Compound & Symmetry & Case & Functional & Remark & Result \\
\hline
disordered RuO2 layer on Ru(0001), with 3.8 OH per nm² (a model of ruthenium's native oxide) & - & TiCl4 adsorbed, 1.57 nm² cell & transition-state theory on optB88-vdW//r2SCAN+rVV10 & not checked against measurements; a structure isn't fully relaxed; its electronic state is in doubt; one patch of a glass that a learned potential made; the reference surface relaxed to a lower form & activation energy of non-dissociative desorption at 250 °C (Arrhenius) 2.06 eV; log10 of the first-order rate constant for molecular desorption in s⁻¹ at 150 °C -7.4; log10 of the first-order rate constant for molecular desorption in s⁻¹ at 250 °C -2.7; log10 of the first-order rate constant for molecular desorption in s⁻¹ at 350 °C 0.5; log10 of the first-order rate constant for molecular desorption in s⁻¹ at 450 °C 2.8 \\
gas-phase reaction AsI3 + NH3 → AsI2(NH2) + HI & - & - & PBE0-D3(BJ) & not checked against measurements & heat of reaction at 298 K (ΔH, negative if exothermic) 67.6 kJ mol⁻¹; ΔS of reaction at T = 298 K and p = 1 bar 13 J/(mol K) \\
pyridine adsorbed on bare cubic TaN(100), distorted & - & coverage 0.65 per nm², intact & RPA@PBEsol//r2SCAN+rVV10 & not checked against measurements; the program warned about an electronic state; the thin slab distorts; the surface is metastable, as it has a lower form & adsorption energy (negative if bound) -2.23 eV \\
otherwise hydrogen-covered silicon (110) face & - & band of the Ge-H stretch of GeH bonded to Ge and two Si (one mode per cell) at the reacting site after the step Si2H6(g) → Si2H5* + H* (at two bonded surface atoms (bare Ge and bare Ge)), 1.3 nm² cell & rev-vdW-DF2 & the product may have lower forms & ⟨d⟩ of the stretching bonds 1.557 angstrom \\
gaseous SiEtCl2 & - & name: dichloro(ethyl)silicon & binary-encounter-Bethe (BEB) theory on Hartree-Fock orbitals with an ωB97M-V threshold & not checked against measurements & electron-impact total ionization cross section (TICS) at 70 eV 14.4 Å²; electron-impact total ionization cross section (TICS) at 100 eV 13.9 Å²; electron-impact total ionization cross section (TICS) at 200 eV 10.7 Å²; electron-impact total ionization cross section (TICS) at 500 eV 6.15 Å²; electron-impact total ionization cross section (TICS) at 1000 eV 3.69 Å² \\
the gas-phase reaction Mo(MeCp)(CO)(NO) + SiH3OH → MoH(OSiH3)(MeCp)(CO)(NO) & - & second reactant: a molecular model of a lone silanol, in its smallest model; surface modeled: silica & PBE0-D3(BJ)//ωB97X-D3(BJ) & not checked against measurements & heat of reaction ΔH at 298 K -104.5 kJ mol⁻¹ \\
GeSi3 & P-4m2 & Be on Ge's site, an ordered alloy & DFT-HSE06 & a further charge may be stable; this method missed its lab check & maximum stable charge state, q_max 0.00 e; lowest stable defect charge state -2 e \\
Ru(0001) (clean surface) & - & reaction Ru(cymene)(chd) → Ru(cymene)* + chd* (Ru(cymene)(chd) = (1,3-cyclohexadiene)(p-cymene)ruthenium), 1.01 nm² cell, gas at 10 Pa & transition-state theory on optB88-vdW//r2SCAN+rVV10 & r2SCAN+rVV10 missed its lab check on sticking probabilities; a higher saddle may lie on the way; crowded by its periodic images & log10 of the rate constant of the reverse reaction in s⁻¹ at 250 °C -1.9; log10 of the reaction probability per surface collision at 250 °C 0.0 \\
the reaction Ru(Me-amd)* → Ru* + Me-amd* on Ru/Si-terminated CsCl-type RuSi(110) & - & Me-amd: N,N'-dimethylacetamidinate & harmonic transition-state theory on RPBE//rev-vdW-DF2 & - & log10 k_fwd (s⁻¹) at 200 °C 0.2; log10 k_fwd (s⁻¹) at 300 °C 2.1; log10 k_fwd (s⁻¹) at 400 °C 3.4; log10 kb (s⁻¹ per site, unit coverages) at 300 °C 7.3 \\
bare Co(0001) & - & reaction [C5H7O2]* + Ru(tmm)(CO)3 → [C5H7O2]Ru(tmm)(CO)2* + CO (Ru(tmm)(CO)3 = tricarbonyl(trimethylenemethane)ruthenium) at a full inhibitor layer of acetylacetone (enol) (bound by Hacac → C5H7O2* + ½ H2; 2.7 per nm²), 1.47 nm² cell, gas at 10 Pa & transition-state theory on optB88-vdW//r2SCAN+rVV10 & not checked against measurements; an unconfirmed saddle; the separated products may be too high; with estimated vibrations & log10 of net reaction events per site per second at 150 °C, disregarding competing reactions -15.7; log10 of net reaction events per site per second at 250 °C, disregarding competing reactions -12.9; log10 of net reaction events per site per second at 350 °C, disregarding competing reactions -11.0 \\
β-Si3N4(0001) with 6.0 Cl and 6.0 NH per nm² & - & band of the N-H stretch of weakly hydrogen-bonded NH bonded to two Si (9 modes per cell), 1.5 nm² cell & DFT-PBEsol & such values missed their lab check in r2SCAN+rVV10 & mean harmonic wavenumber weighted by IR intensity 3408 cm^-1 \\
perovskite SrTiO3 & - & (111) film clamped to the lattice of SrRuO3, space group C2/c & DFT (LDA) & not checked against measurements; its symmetry isn't settled & strain energy relative to the unstrained cell 1.6 meV per formula unit; average biaxial stress (+ tensile, − compressive) 0.5 GPa; misfit strain um (biaxial, um > 0 for tension) 0.28 % \\
amorphous In-Ga-Zn-O (In:Ga:Zn = 5:1:6) & - & Zn atom (bonded to 5 O at 2.02 to 2.24 Å), defect-free, quenched sample 2 & DFT-r2SCAN & such values missed their lab check; a learned potential made the glass & ⁶⁷Zn quadrupole coupling C_Q (eQV_zz/h) 17.1 MHz; quadrupolar asymmetry 0.41 \\
O_i near the interfaces of HfO2 with a SiO2 interlayer on Si(110) & - & 0.7 Å into the amorphous SiO2 from interface 3, the second interface of SiO2 with HfO2, bonded to 1 Hf + 1 O at charge 0, bonded to 3 Hf at charge -2 & DFT-r2SCAN & one site in one model; one charge is only metastable; a lower state of another sort isn't counted; the defect moves or rebonds away from this site; its depth differs with its charge; the same calculation in HSE06 missed its lab check & (0/-2) charge transition level above the Si VBM -1.60 eV; (-1/-2) charge transition level above the Si VBM -1.63 eV \\
theta-aluminum(III) oxide & - & point defect V_Al, charge -1, spin 1, on the Al site with 4 O at a mean 1.77 Å, about C2h symmetry, nucleus: Al with 4 O at 1.75 to 1.80 Å, 3.12 Å from the atom with the most spin, mean of 4 alike & r2SCAN on HSE06 geometries & the isotropic part lacks core polarization & ²⁷Al isotropic hyperfine coupling constant -0.58 MHz; b(²⁷Al) = (A∥ − A_iso)/2 0.28 MHz \\
gallium monophosphide & - & point defect Ga_i, charge 0, spin 1/2, about Cs symmetry, nucleus: P with 4 Ga at 2.35 to 2.36 Å, 5.31 Å from the atom with the most spin, mean of 2 alike & PBEsol on HSE06 geometries & this charge is never the stable one; the state is in doubt; the isotropic part lacks core polarization; in a test radical the isotropic part was over 25% off the all-electron value & isotropic ³¹P hyperfine coupling constant 52.2 MHz; dipolar ³¹P hyperfine coupling T (A∥ = A_iso + 2T) 3.47 MHz \\
bare Cu(111) slab & - & O atom (in CO; bonded to C) of reacted Cr(CO)6 (split into C5CrO5 (on Cu) and CO (on Cu)), coverage 1.14 per nm² & PBEsol ΔSCF on r2SCAN+rVV10 geometries & its lab check passed, but had no case like this; other products may be lower & oxygen 1s electron binding energy below the Fermi level after calibration against a single experimental peak 532.69 eV \\
O⁻ production by DEA to gas-phase SO2Cl2 with SOCl2 as the neutral fragment & - & - & B2GP-PLYP-D3(BJ)//ωB97X-D3(BJ) & not checked against measurements & thermodynamic energy threshold E_thr at 0 K 2.52 eV \\
anation of [Co(H2O)6]³⁺ by C2H2N3⁻ in aqueous medium to yield [Co(C2H3N3)(OH)(H2O)4]²⁺ and H2O & - & ligand, in any protonation state: 1,2,4-triazole & LC-ωPBE-D3(BJ)/SMD//B3LYP-D4 with no outer waters & the same calculation in ωB97M-V/SMD missed its lab check; the method's mean absolute error on like measurements is 8.8 log units & common logarithm of the equilibrium binding constant at 25 °C 29.9 \\
InP (space group F-43m) doped with 7.3×10²⁰ cm⁻³ Mg occupying 3.7% of the In sublattice & - & periodic array of neutral dopants, at the undoped r2SCAN+rVV10 lattice, no spin-orbit coupling & TASK on r2SCAN geometries & not checked against measurements & EV − EF 0.193 eV; Fermi level position below the conduction band minimum 2.051 eV \\
unsupported (111) thin film of brookite-phase TiO2 with 2 cation layers & - & indexed on a 9.2 × 5.4 × 5.1 Å cell, bare & r2SCAN+rVV10 & this method missed its lab check & Δd_1,2/d_bulk (cation layers counted from the higher-vacuum-level face) -1.3 % \\
reaction AlH(Cp)* → Al(Cp)* + H* on Al-terminated Al3Ti(110) & - & - & harmonic transition-state theory on r2SCAN+rVV10//rev-vdW-DF2 & the same calculation in rev-vdW-DF2 missed its lab check on barriers & log10 k_fwd (s⁻¹) at 200 °C 9.8; log10 k_fwd (s⁻¹) at 300 °C 10.4; log10 k_fwd (s⁻¹) at 400 °C 10.9; log10 kb (s⁻¹ per site, unit coverages) at 300 °C 9.9 \\
reactant complex of the gas-phase reaction Hf(CH3O)3Cp + SiH(NH2)3 → HfH(CH3O)3 + Si(NH2)3(cyclo[CHCHCHCHCH]) & - & singlet; second reactant: a molecular model of a hydride on nitride; surface modeled: silicon nitride & ωB97X-D3(BJ) & - & Hf-C internuclear distance for the bond broken in going from reactants to products 2.49 angstrom; Mayer bond order (MBO) of the Hf–C bond cleaved during the reaction 1.65; Si-H internuclear distance for the bond broken in going from reactants to products 1.49 angstrom; Mayer bond order (MBO) of the Si–H bond cleaved during the reaction 0.95; separation of the hafnium and hydrogen atoms between which the reaction forms a bond 3.55 angstrom; MBO of the Hf–H bond that forms in the reaction 0.04 \\
CH3NHCHCH2* → CH3NHCCH2* + H* on Co/Si-terminated CoSi(100) & - & - & harmonic transition-state theory on optB88-vdW//rev-vdW-DF2 & the same calculation in rev-vdW-DF2 missed its lab check on barriers & log10 k_fwd (s⁻¹) at 200 °C 5.6; log10 k_fwd (s⁻¹) at 300 °C 7.1; log10 k_fwd (s⁻¹) at 400 °C 8.1; log10 kb (s⁻¹ per site, unit coverages) at 300 °C 9.3; log10 of the reaction probability per gas-surface collision at 300 °C 0.0 \\